Simulation summary

NiGa [Cmcm] / r2SCAN / average DOS within approximately ±0.2 eV of the Fermi level: 0.413 states/eV per atom / average Fermi velocity: 6.116 10⁵ m/s